Calculations on BaCa8Ga9Ta3Si6O42 in No. 5 with r2SCANh yield a magnetic moment per atom of 0.0 Bohr magnetons per atom.

With r²SCAN, we obtain for Pt6InSb in No. 225 a magnetic moment per atom of 0.0 Bohr magnetons per atom.